Calculated properties

## (101)-oriented SiO₂ in the alpha-cristobalite phase with 4.9 surface F atoms per nm², etch step (*O)2SiF2 + CH3F(g) → (*O)SiF3 + *OCH3 (CH3F breaking the Si-O back bond; once the site has reacted with 1 HF), A_cell = 1.63 nm²
transition-state theory on HSE06-D3(BJ)//r2SCAN+rVV10 with a CCSD(T) cluster correction results
remark: r2SCAN+rVV10 missed its lab check on barriers
log10 reaction rate (s⁻¹ per free site, from gas, 1 Torr, 25 °C): -43.1
log10 reaction rate (s⁻¹ per free site, from gas, 1 Torr, 250 °C): -23.8
log10 reaction rate (s⁻¹ per free site, from gas, 1 Torr, 600 °C): -13.3
log10(k/s⁻¹) for barrier crossing from the adsorbed state at 25 °C: -37.0
log10(k/s⁻¹) for barrier crossing from the adsorbed state at 250 °C: -16.4

## Al_Hf–V_O defect pair at a 90° head-to-tail domain wall on the (011) plane of ferroelectric HfO₂ (Pca21), a twin that exchanges b and c, by the operation (a,c,b), charge +1, defect at (0, 0, 0) and (0.25, -0.25, -0.25) of the non-polar parent's cell, 3-fold O site, one defect per 74 Å² of wall
r2SCAN+rVV10 results
shortest Al bond length at the most stable site at the domain wall: 1.82 Å
Bader atomic charge of Al in the minimum-energy configuration at the domain wall: 2.58 e
distance from Al to its nearest bonded neighbor in the preferred domain: 1.87 Å
Bader charge on Al in the energetically favored domain: 2.59 e

## interstitial O in amorphous In-Ga-Zn oxide (In:Ga:Zn = 1:1:2), at a site where it rests at charge 0 as a peroxide ion, with O bonded to Ga at 2.13 Å, Zn at 2.16 Å, In at 2.22 Å, and O bonded to Ga at 1.91 Å, Zn at 2.10 Å, Zn at 2.11 Å, Fermi level at the conduction band minimum, against ½O2
HSE06 (relaxed in HSE06) results
remark: a learned potential made the glass; not checked against measurements, and a related check on crystals missed; one site in one model
formation energy in charge state 0: 1.20 eV
formation energy in charge state -1: 0.57 eV

## Pt(MeCp)Me3 adsorbed on TiN(111), with a full layer of O in the places of the next N, intact molecule, surface coverage 1.08 nm^-2
r2SCAN+rVV10 results
remark: an idealized termination; a bond of the surface opens
adsorbate charge state from Bader charge analysis (net charge, electron gain negative): 0.18 e
adsorbate-induced work-function shift, Δφ: -2.96 eV

## melt-quenched amorphous InGaZnO₄ (quench rate 270 K/ps), In atom (bonded to 5 O at 2.02 to 2.31 Å), sample 5, generated by quenching, no defect introduced
LAK on r2SCAN geometries results
remark: such values missed their lab check, which had only other elements; a learned potential made the glass
¹¹⁵In quadrupolar coupling constant C_Q: 277 MHz

## gaseous Rh(CH3NC(CH2)NCH3)(CO)2
ωB97X-D3(BJ) results
permanent electric dipole moment (μ): 3.53 D

## Se–La pair (neutral atoms, isolated), zero of energy at infinitely separated atoms, lowest electronic state obtained
scalar-relativistic Hartree-Fock results
remark: not checked against measurements
interaction energy at a separation of 2.2 Å: -1.712 eV

## RuAl in #221, self-supporting film (orientation (111), thickness 0.78 nm), thickness 9 atomic layers, two Al-terminated surfaces, plus an ordered top-side N adlayer, areal density 6.5 at./nm²
DFT-r2SCAN results
remark: this method missed its lab check on elements' work functions; the adsorbed layer is unstable against desorbing as molecules
average work function of the top and bottom surfaces: 4.47 eV

## gas-phase ion-pair formation e⁻ + ZnEt(NMe2) → ZnEt⁺ + NMe2⁻ + e⁻
B2GP-PLYP-D3(BJ)//ωB97X-D3(BJ) results
remark: not checked against measurements
thermochemical onset at 0 K: 9.39 eV

## the gas-phase dissociative electron attachment e⁻ + GeCl4 → GeCl3 + Cl⁻
CCSD(T)//ωB97X-D3(BJ) results
remark: not checked against measurements
thermochemical onset at 0 K: 0.31 eV

## a-Ga-Zn-O (cation ratio Ga:Zn = 2:1), O atom (bonded to 2 Ga and 1 Zn at 1.83 to 1.95 Å), sample 2, generated by quenching, no defect introduced
r2SCAN with semicore states results
remark: such values missed their lab check; a learned potential made the glass
C_Q(¹⁷O): 4.77 MHz

## Si₂H₆* + Cl* → SiH₃SiH₂* + HCl* over the Ni-terminated δ-Ni₂Si (100) surface (cell axes b < a < c)
r2SCAN+rVV10//rev-vdW-DF2 results
remark: not checked against measurements; a bond is so stretched that an adsorbate may be little more than its pieces
reaction energy with each species adsorbed separately: 1.02 eV

## Te–Tl pair (neutral atoms, isolated), lowest-energy electronic state found
scalar-relativistic r2SCAN results
gap from the lowest to the next electron configuration found with the atoms 0.45 Å apart: 0.36 eV
gap from the lowest to the next electron configuration found with the atoms 0.5 Å apart: 0.35 eV
gap from the lowest to the next electron configuration found with the atoms 0.6 Å apart: 0.04 eV
gap from the lowest to the next electron configuration found with the atoms 0.7 Å apart: 0.41 eV
gap from the lowest to the next electron configuration found with the atoms 0.8 Å apart: 0.16 eV
gap from the lowest to the next electron configuration found with the atoms 0.9 Å apart: 0.30 eV

## LaCu2Si2 in I4/mmm, r2SCAN structure
DFT-HSE06 results
resistivity–mean free path product for transport along a, constant-λ approximation: 16.3 ×10⁻¹⁶ Ω m²
ρ₀λ product along c (constant mean free path approximation): 13.5 ×10⁻¹⁶ Ω m²
ρλ product (constant mean free path, from the direction-averaged conductivity): 15.2 ×10⁻¹⁶ Ω m²

## amorphous In-Ga-Zn oxide (In:Ga:Zn = 1:3:2), H atom (neighbours Ga at 1.62 Å (which has 3 O); nearest O at 2.58 and 2.60 Å) at an O vacancy holding one H (charge 0; as H on metal; the missing O was bonded to 1 In and 3 Ga; nearest metals Ga at 1.7 Å, In at 2.2 Å, Ga at 2.3 Å, Ga at 2.4 Å and Ga at 3.0 Å)
DFT-r2SCAN results
remark: not checked against measurements; a learned potential made the glass; this form is never the stable one in HSE06
¹H Fermi contact hyperfine coupling: 95 MHz
smallest-magnitude principal value of the ¹H hyperfine tensor: 89.0 MHz
¹H hyperfine interaction along the principal axis of second-strongest coupling: 90.0 MHz
largest-magnitude principal value of the ¹H hyperfine tensor: 105 MHz

## (0001) surface of β-Si₃N₄ covered by 6.0 NH₂ and 6.0 NH per nm², reaction N-H* + Sn(NMe2)4 → N-Sn(NMe2)3* + HNMe2 (first ligand exchange), in-plane supercell area 1.50 nm²
RPBE//r2SCAN+rVV10 results
remark: not checked against measurements; includes a rearrangement after desorption
desorption energy of the volatile product: -1.48 eV